Calculated properties

Crystal; Symmetry; Case; Method; Remark; Result
Mg substituting for Si at the (113) twin boundary in C54 TiSi2; -; 1.4 solute atoms per nm², axes named a < b < c; LAK + Landauer transport; "the same calculation in r2SCAN missed its lab check on pure metals' clean boundaries; may not be converged"; "added area-specific resistance vs. the undoped boundary 0.15 fΩ m²; RA product 1.81 fΩ m²; mean reflection coefficient for electrons 52.2 %; Landauer conductance per unit area 0.2890 ×10¹⁵ S/m²"
amorphous indium zinc oxide with an atomic In:Zn ratio of 2:1; -; O atom (bonded to 3 In and 1 Zn at 2.10 to 2.27 Å), quenched structure 6, no defects; r2SCAN meta-GGA; "such values missed their lab check; a learned potential made the glass"; "¹⁷O quadrupolar coupling constant C_Q 1.95 MHz; quadrupole asymmetry parameter η 0.66"
dissociation of adsorbed AlI3 into adsorbed AlI2 and I on Al/Rh-terminated RhAl(110) at a preadsorbed Rh coverage of 15.8 nm⁻²; -; A = 1.01 nm²; harmonic transition-state theory on RPBE//rev-vdW-DF2; "the surface itself rearranges; may be too fast, as any rise to the separated fragments isn't counted"; log10 of the reactive sticking probability at 300 °C 0.0
β-Ga2O3; No. 12; O_i-Hf_Ga, lowest-energy structure taken separately for each charge; r2SCAN meta-GGA; not checked against measurements; "lowest eigenvalue of the elastic dipole tensor in charge state +1, with the Fermi level at the VBM (positive for lattice expansion) 13.3 eV; intermediate principal value of the elastic dipole tensor (positive = expansive) for charge state +1, Fermi level at the VBM 17.3 eV; largest eigenvalue of the defect force-dipole tensor at charge +1, with the Fermi level at the valence band edge (positive when the defect expands the lattice) 19.7 eV"
GaInO4Zn; No. 10; N_O-Mg_Zn, cation-ordered model, O sublattice site surrounded by 2 Ga + 2 Zn at 2.03 Å on average, spin moment 1 μB at charge +2 and 0 μB at charge +1, higher-energy local minimum at charge +2; r2SCAN meta-GGA; "one charge is never the lowest (negative U); the pair isn't bound at some charges; such energies were too low in their lab check"; "vertical photoluminescence energy for electron capture at charge +2 0.36 eV; Franck-Condon photoionization energy for hole release from charge +2 1.43 eV"
magnesium at the Σ9 (221)[1-10] symmetric tilt grain boundary in fcc rhodium; -; 0.87 nm² per solute atom; GGA-PBEsol; only its sign in r2SCAN was checked against measurements; Rice-Wang ΔW_sep per solute, most favorable free-surface site on either side of the fracture (< 0 embrittling) -1.05 eV
wurtzite GaN; -; Fe_Ga-As_N, charge -1, spin 2, about C1 symmetry, nucleus: Ga with 4 N at 1.91 to 1.96 Å, 3.15 Å from the atom with the most spin, mean of 2 alike; DD-PBE0 on HSE06 geometries; the isotropic part lacks core polarization; "⁶⁹Ga isotropic hyperfine coupling 15.1 MHz; dipolar hyperfine coupling T(⁶⁹Ga) (A∥ = A_iso + 2T) 0.87 MHz"
SiO2-covered 4H-SiC(1-100); -; "O atom (bonded to 1 C at 1.34 Å and 1 Si at 1.64 Å with an angle of 139°; bonded to the added C; 1.3 Å into the amorphous SiO2 from the interface) at interstitial C (charge -1; spin moment 1 μB; 1.2 Å into the amorphous SiO2 from the interface) in a stack"; PBEsol ΔSCF on HSE06 geometries; "atoms' shifts narrowly missed their lab check; one small model of the interface; the mean of any spin-split line"; ΔEB(O 1s) relative to the same atom in the defect-free system -0.11 eV
m-HfO2; -; Co_i center, charge -1, atom: Hf with 7 O at 2.04 to 2.35 Å and 1 Co at 2.57 Å, 2.6 Å from the defect; r2SCAN ΔSCF; "such values missed their lab check, which had only other elements; the frozen core may make Hf's shifts 10 to 20% too large; less sure, as charge may have moved towards the hole"; "Hf 4f BE shift vs. pristine crystal -1.06 eV; final-state relaxation contribution to the Hf 4f BE shift from the perfect-lattice value -0.44 eV"
SiH3F/HfSi(210) (Si termination, lattice parameters b < c < a); -; -; detailed balance with unit sticking on rev-vdW-DF2; this method missed its lab check on binding energies; "log10 of the rate constant for desorption in s⁻¹ at 200 °C 2.3; log10 of the rate constant for desorption in s⁻¹ at 300 °C 4.8; log10 of the rate constant for desorption in s⁻¹ at 400 °C 6.5"
surface reaction RuF5(ads) + AlH2(ads) → RuF4(ads) + AlH2F(ads) on Al/Ru-terminated RuAl(110); -; -; RPBE//rev-vdW-DF2; this method puts whole depositions too far uphill; reaction energy at infinite separation of the adsorbed species -2.60 eV
dissociation of adsorbed Si2H6 into 2 SiH3* on Si-terminated tetragonal MoSi2(112) precovered with 19.4 Mo atoms nm⁻²; -; A = 1.24 nm²; harmonic transition-state theory on optB88-vdW//rev-vdW-DF2; "the same calculation in rev-vdW-DF2 missed its lab check on clean surfaces' barriers; the surface itself rearranges; an adsorbed state may be short-lived; the layer rearranges into a lower form than its reference; the path may rise further; only an estimate, as no saddle converged; further bonds break past the saddle"; log10 of the reverse rate constant in s⁻¹ at 300 °C, per site at unit coverages -2.1
Si2Zr; No. 63; Ta_i migration, c < a < b setting; PBEsol on r2SCAN geometries; not checked against measurements; "migration energy along [100] 1.83 eV; migration energy in the (010) plane 1.89 eV; upper limit on the migration energy for diffusion in all three dimensions 5.07 eV; highest saddle-point energy along the Ta diffusion path relative to bulk Ta 4.79 eV"
gas-phase protolysis Ti(N(CH3)2)4 + (CH3)2NNH2 → Ti(CH3N(CH3)NH)(N(CH3)2)3 + HN(CH3)2; -; -; ωB97X-D3(BJ); -; "r(Ti–N) of the reacting bond in the first reactant 1.90 Å; Ti–N Mayer bond order in the first reactant (reacting bond) 0.96; first reactant's Hirshfeld charge on titanium 0.51 e; H–N bond length (reacting bond, second reactant) 1.01 Å; H–N Mayer bond order in the second reactant (reacting bond) 0.99"
Si dangling bond (backed by two O and one Si) with added SH near the interface of SiO2 on Si(001) (model 2); -; distance from interface 1 into the amorphous SiO2: 0.9 Å; r2SCAN meta-GGA; "one site in one model; the defect moves or rebonds away from this site; the site was built around H, so may be tight; a lower structure may be missing; its depth differs with its charge; not checked against measurements"; "SH dissociation energy to the free SH radical, Fermi level at the valence-band edge of silicon 1.98 eV; binding energy relative to an isolated SH radical (positive if bound), EF at the middle of the Si gap 2.36 eV; binding energy relative to an isolated SH radical (positive if bound), EF at the Si conduction-band minimum 2.74 eV"
monolayer TiOBr2 (NbOI2 type); -; relaxed from a polar initial structure; DFT-LDA; not checked against measurements; "VBM relative to the vacuum level above -6.761 eV; CBM vs. vacuum (top surface) -5.648 eV"
gaseous WO2Me2; -; name: dimethyldioxotungsten; binary-encounter-Bethe (BEB) theory on G0W0 levels//ωB97X-D3(BJ); not checked against measurements; "Maxwellian EII rate coefficient at kT_e = 2 eV 1.9e-16 m³/s; Maxwellian EII rate coefficient at kT_e = 3 eV 2e-15 m³/s; Maxwellian EII rate coefficient at kT_e = 5 eV 1.5e-14 m³/s; Maxwellian EII rate coefficient at kT_e = 10 eV 8.9e-14 m³/s"
bilayer of GaSe-type Ga2SSe (Se-Ga-Ga-S from the bottom) on GaSe in AbbA BccB stacking; -; site letters run upward, cations lowercase and anions uppercase, layers constrained to equal in-plane lattice constants; optB86b-vdW; not checked against measurements; "potential step (top vacuum minus bottom vacuum) -288.3 mV; interlayer shear mode (SM) frequency for rigid layers 13.6 cm^-1; interlayer breathing mode frequency in the rigid-layer approximation 25.9 cm^-1"
CaO; No. 225; cleavage on the (110) plane, both surfaces Ca–O terminated, initial interplanar distance 1.69 Å at the cleavage plane; PBEsol on rescaled r2SCAN geometries; not checked against measurements; "Griffith work of fracture after relaxation in a 1×1 in-plane cell (both fracture surfaces together) 3.21 J/m2; ideal work of separation W_sep to create two unrelaxed surfaces 3.55 J/m2; critical stress σc for rigid cleavage, estimated at the r²SCAN peak-stress opening 21.5 GPa"
rutile O2Sn; -; Pt_Sn center, total magnetic moment 1 μB for q = +1 and 0 μB for q = 0; HISS; this method missed its lab check; "charge-state transition level (+1/0) referenced to the VBM 1.09 eV; donor ionization energy (+1/0) 2.96 eV"
polar orthorhombic (Pca21) HfO2 with Al on 6.25% of the cation sites and W on 3.12% of the cation sites; -; stress-free, one quasi-random Hf29Al2WO64 cell, single domain, axis 1 the long one and 3 along the polarization as counted from fluorite; DFT-LDA; not checked against measurements; "piezoelectric constant e33 -1.66 C m⁻²; piezoelectric constant e31 -1.92 C m⁻²; piezoelectric constant e32 -1.59 C m⁻²; piezoelectric constant e15 -0.31 C m⁻²; piezoelectric constant e24 0.75 C m⁻²"
pristine (110) facet of Ta; -; ordered monolayer of the phosphonic acid C11H26NO3P (R-PO(OH)2 → RPO3H* + ½ H2, R = 11-aminoundecyl), 5.21 × 10¹⁴ molecules/cm², 2 per cell; rev-vdW-DF2; "this kind of calculation missed its lab check; such changes were mostly too negative"; ΔWF upon coating -3.08 eV
splitting of CHCCHCHCCH2C* into co-products CHCCHCHC* and CH2C* on the (100) face of iridium; -; -; optB88-vdW//rev-vdW-DF2; not checked against measurements; reaction energy at infinite separation of the adsorbed species 0.26 eV
gaseous Al(SiH3)2; -; name: bis(silyl)aluminium; binary-encounter-Bethe (BEB) theory on G0W0 levels//ωB97X-D3(BJ); not checked against measurements; "total electron ionization cross section at 50 eV 14.0 Å²; total electron ionization cross section at 70 eV 13.6 Å²; total electron ionization cross section at 100 eV 12.3 Å²; total electron ionization cross section at 200 eV 8.72 Å²; total electron ionization cross section at 500 eV 4.71 Å²; total electron ionization cross section at 1000 eV 2.75 Å²"
Ga at the Σ5 (310)[001] symmetric tilt grain boundary in fcc Al; -; one solute atom per 1.01 nm²; r2SCAN meta-GGA; this method missed its lab check; lowest segregation energy, referenced to a substitutional site in bulk Al (negative values favour segregation) -0.26 eV
the reaction SiI2OC(CH3)(CHC(CH3)(O))* → acac* + SiI2* on Ni/Si-terminated NiSi(010) (axes b < a < c); -; acac: acetylacetonate; rev-vdW-DF2; "this method missed its lab check; the saddle has no imaginary mode on a rigid slab; the barrier may be too low, as DFT didn't follow the whole path"; activation barrier relative to the adsorbed reactant 0.86 eV
polar orthorhombic (Pca21) Hf0.5Zr0.5O2 with Ba on 3.12% of the cation sites and compensating vacancies on 1.56% of the O sites; -; uniform switching with polar-spacer interchange, (111) film, ε_biax = 0%, one quasirandom Zr16Hf15BaO63 cell; r2SCAN meta-GGA; not checked against measurements; "activation barrier for ferroelectric switching 63.8 meV per formula unit; reaction energy of polarization switching, E_final − E_initial, without dopant rearrangement 26.1 meV per formula unit; c-axis spontaneous polarization, half the polarization change on switching 47.1 μC cm⁻²"
Ti2AlC; P63/mmc; F trapped at a vacancy of Al, F next to 3 Ti, including the vacancy's formation, F taken from HF with release of H2, removed Al referred to the pure element; RPBE on rescaled r2SCAN geometries; not checked against measurements; "solution energy E_sol excluding zero-point energy 1.20 eV; ΔE_sol (with r2SCAN ZPE correction) 1.15 eV"
amorphous gallium zinc oxide with an atomic Ga:Zn ratio of 5:1; -; "O atom (bonded to 2 Ga and 1 Zn; 3.22 Å from the defect) at interstitial H (charge -1; as a hydroxyl; nearest metals Ga at 2.5 Å, Ga at 2.8 Å, Ga at 2.8 Å, Ga at 2.8 Å and Zn at 3.2 Å)"; r2SCAN meta-GGA; "such values missed their lab check; a learned potential made the glass; metals trap two of the electrons"; "¹⁷O quadrupolar coupling constant C_Q 4.35 MHz; quadrupole asymmetry parameter η 0.62"
ligand redistribution MoH3Cl2(g) + BH3(g) → MoH4Cl(g) + BH2Cl(g); -; -; collision-limit rate theory on ωB97M-V//ωB97X-D3(BJ); "not checked against measurements; no saddle was found, and the real rate may be far lower; the pair may lose H2 instead"; "log10 per-collision reaction probability (upper bound, 100 °C, high-pressure limit) -6.8; log10 per-collision reaction probability (upper bound, 200 °C, high-pressure limit) -5.2; log10 per-collision reaction probability (upper bound, 300 °C, high-pressure limit) -4.2; log10 per-collision reaction probability (upper bound, 400 °C, high-pressure limit) -3.5"
bcc-Mo Σ11[1-10](332) STGB with Ni impurities; -; areal solute density 1.07 atoms/nm²; r2SCAN meta-GGA; this method missed its lab check; energy change on moving the solute from its most stable bulk Mo site to the most stable segregation site (negative if bound) -1.54 eV
non-crystalline In–Ga–Zn oxide with [In]:[Ga]:[Zn] = 1:4:1; -; "Zn atom (with a share of the trapped electrons; neighbours O at 1.95, 1.98 and 2.02 Å; nearest metal In at 2.63 Å; 2.2 Å from the defect) at an O vacancy holding one H (charge -1; as H on metal; the missing O was bonded to 1 In, 1 Ga and 1 Zn; nearest metals Ga at 1.7 Å, In at 2.0 Å, Zn at 2.2 Å, Ga at 3.2 Å and Ga at 3.7 Å)"; LAK ΔSCF on r2SCAN geometries; "not checked against measurements; a learned potential made the glass; metals trap two of the electrons, and in HSE06 such forms are almost never as stable as charge +1; without the cell's charged background, about 0.2 eV higher per unit of positive charge"; zinc 2p core-level binding energy minus its mean value in the film without defects -0.05 eV